DFT results

When an Al atom (in C4H10AlO; bonded to O and C, and to 2 O of the surface) of the adsorbed product of the step O-H* + AlMe2(OiPr) → O-AlMe(OiPr)* + CH4 on hydroxylated α-Al2O3 (0001) facet with bridge-bonded OH at a surface concentration of 15.3/nm² (coverage 0.73 per nm²) is calculated with r2SCAN on r2SCAN+rVV10 geometries (remark: the product may have lower forms), the Bader charge of Al (ground state) is 2.43 e, the Bader charge of Al (with the core hole, counting its charge) is 2.75 e and the adsorbate's gain of Bader electrons with the core hole (which overstates the charge transfer) is 0.28.
When the etch step HF(g) → F (on 1 Al) + H (on 1 Al and 2 Ru) (HF breaking its H-F bond) on bare RuAl(110) surface (1.00 nm² cell) is calculated with transition-state theory on rev-vdW-DF2//r2SCAN+rVV10 (remark: not checked against measurements; its electronic state is in doubt; r2SCAN+rVV10's magnetism here may be an artefact), the log10 of the rate of crossing the barrier in s⁻¹ (from the gas at 1 Torr, per free site, 250 °C) is 4.6, the log10 of the rate of crossing the barrier in s⁻¹ (from the gas at 1 Torr, per free site, 600 °C) is 4.2, the log10 of the rate constant of crossing the barrier in s⁻¹ (from the adsorbed state, 25 °C) is 10.7 and the log10 of the rate constant of crossing the barrier in s⁻¹ (from the adsorbed state, 250 °C) is 11.3.
When In on Hf's site in HfZrO4 in Cmmm is calculated with HSE06, the distance from the In atom to its nearest neighbour, O (charge +1) is 2.03 Å, the displacement of the In atom from the lattice site (charge +1) is 0.33 Å, the distance from the In atom to its nearest neighbour, O (charge 0) is 2.12 Å, the displacement of the In atom from the lattice site (charge 0) is 0.11 Å, the distance from the In atom to its nearest neighbour, O (charge -1) is 2.14 Å and the displacement of the In atom from the lattice site (charge -1) is 0.00 Å.
We ran DD-r2SCAN on a B–B defect pair (B_Mg–B_Mg) in magnesium oxide (MgO) in No. 225 (in its lowest form at each charge) (remark: the supercell may bias an open shell's anisotropy; not checked against measurements) and found that its lowest principal value of the elastic dipole (positive if it expands the crystal) (charge -1, Fermi level at the valence band top) is -4.0 eV, its middle principal value of the elastic dipole (positive if it expands the crystal) (charge -1, Fermi level at the valence band top) is 14.2 eV and its highest principal value of the elastic dipole (positive if it expands the crystal) (charge -1, Fermi level at the valence band top) is 25.8 eV.
We ran r2SCAN+rVV10 with HSE06 band edges on B incorporated on the P sublattice (B_P) in zinc-blende indium phosphide (with the pure elements as reservoirs) (remark: not checked against measurements) and found that its formation energy with Fermi level in mid gap is 3.38 eV and its most stable charge with Fermi level in mid gap is -2 e.
When a shorted metal-ferroelectric-metal structure of Pca2_1 Hf0.5Zr0.5O2(001) with Mo(110) as top and bottom electrodes (8 cation planes thick, ordered alloy, bcc Mo strained to fit the film, abrupt single-domain model, polarization counted from cubic fluorite, with 1/2 N added for each outermost cation at its top interface, polarized toward the top interface) is calculated with r2SCAN+rVV10 (remark: not checked against measurements; includes any change in the interface's reconstruction), the energy change from the stoichiometric interface (relative to N2 at 0 K, uncorrected) is -2.34 eV per N added.
We ran transition-state theory on rev-vdW-DF2//r2SCAN+rVV10 on the reaction AcOH → OAc* + H* (by O-H scission; AcOH = acetic acid) on pristine Cu(111) (0.88 nm² cell, gas at 10 Pa) (remark: this method missed its lab check on sticking probabilities) and found that its Arrhenius activation energy of the reaction from the adsorbed state (250 °C) is 0.54 eV, its log10 of the rate constant of the reaction from the adsorbed state in s⁻¹ (250 °C) is 7.9, its log10 of the reverse rate constant in s⁻¹ (250 °C) is 5.1 and its log10 of the reaction probability per collision (250 °C) is -4.4.
When wurtzite AlN with Be on 12.5% of the cation sites and Ti on 12.5% of the cation sites (stress-free, one quasi-random Al36Be6Ti6N48 cell, single domain) is calculated with r2SCAN (remark: the same calculation in r2SCAN+rVV10 missed its lab check), the piezoelectric constant d33 is 10.1 pm/V, the piezoelectric constant d31 is -3.5 pm/V, the piezoelectric constant d15 is -1.4 pm/V and the piezoelectric constant d33,f of a clamped film (along c) is 7.17 pm/V.